First-principles data

Calculations on a Ti atom (bonded to 1 C at 1.99 Å and 5 N at 2.09 to 2.32 Å; bonded to the added C; 2.0 Å into the electrode from the electrode's outer plane) at interstitial C (in the electrode's outer plane) in a stack of amorphous HfO2 film with TiN(001) top and bottom electrodes and 5.2 × 10¹⁴ cm⁻² of extra oxygen with PBEsol ΔSCF on r2SCAN geometries (remark: atoms' shifts narrowly missed their lab check; one small model of the interface; the stack has a lower, rebuilt form; includes a wider rearrangement of the stack; atoms move off their sites) yield a Ti 2p core-level shift relative to the same atom in the defect-free structure of -0.19 eV, an initial-state Ti 2p binding energy shift relative to the same atom in the defect-free structure of -0.37 eV and a Ti 2p chemical shift due to final-state effects, relative to the same atom in the defect-free system of 0.18 eV.

With PBEsol ΔSCF on r2SCAN geometries, we obtain for Y incorporated on the Ti sublattice in rutile O2Ti (P42/mnm, No. 136) (charge -1, atom: Ti with 6 O at 1.89 to 2.00 Å, 3.0 Å from the defect) (remark: such values missed their lab check, which had only other elements) a Ti 2p core-electron binding energy shift (ΔCEBE) relative to the pristine lattice of -0.24 eV.

With r2SCAN ΔSCF, we obtain for Mg incorporated on the Ti sublattice in tetragonal O3SrTi (I4/mcm, No. 140) (charge -2, atom: Ti with 6 O at 1.84 to 2.04 Å, 3.9 Å from the defect) (remark: such values missed their lab check, which had only other elements) a Ti 2p core-electron binding energy shift (ΔCEBE) relative to the pristine lattice of -0.19 eV, an initial-state component of the titanium 2p XPS chemical shift, referenced to the defect-free host of -0.30 eV and a final-state contribution to the Ti 2p core-level shift relative to the perfect crystal of 0.11 eV.

With PBEsol ΔSCF on r2SCAN geometries, we obtain for a Ti atom (bonded to 4 N at 2.08 to 2.12 Å; 2.1 Å from the defect's centre; 2.1 Å into the electrode from the electrode's outer plane) at an N vacancy (4.2 Å into the electrode from the electrode's outer plane) in a stack of amorphous SiO2 film with TiN(001) top and bottom electrodes and 1.7 × 10¹⁴ cm⁻² of extra oxygen (remark: atoms' shifts narrowly missed their lab check; one small model of the interface) a Ti 2p core-level shift relative to the same atom in the defect-free structure of -0.43 eV, an initial-state Ti 2p binding energy shift relative to the same atom in the defect-free structure of -0.40 eV and a Ti 2p chemical shift due to final-state effects, relative to the same atom in the defect-free system of -0.03 eV.

With PBEsol ΔSCF on r2SCAN geometries, we obtain for the Ti–O complex (Ti_Hf–O_i) in baddeleyite-type HfO2 (charge -2, on the O site with 3 Hf at 2.04 to 2.14 Å, atom: Ti with 7 O at 1.88 to 2.41 Å, part of the defect) (remark: such values missed their lab check, which had only other elements; less sure, as charge may have moved towards the hole) a ΔE_B(Ti 2p) relative to Ti_Hf (q = 0) of -0.47 eV.